DFT-r2SCAN run on InGaZnO4 in a low-density amorphous state at 4.75 g/cm³, O atom (bonded to 1 In, 1 Ga and 1 Zn; to 1 In, 1 Ga and 2 Zn without the defect; 3.20 Å from the defect) at interstitial H (charge -1; as a hydroxyl; nearest metals In at 2.5 Å, Zn at 2.6 Å, In at 2.8 Å, Zn at 2.8 Å and Zn at 2.8 Å) (remark: such values missed their lab check; a learned potential made the glass; metals trap two of the electrons, and in HSE06 such forms are almost never as stable as charge +1; includes a lasting rearrangement of the glass; the sign means little, as η is near 1) finished: electric quadrupole coupling constant C_Q of the O-17 nucleus = -4.93 MHz, quadrupolar asymmetry = 0.98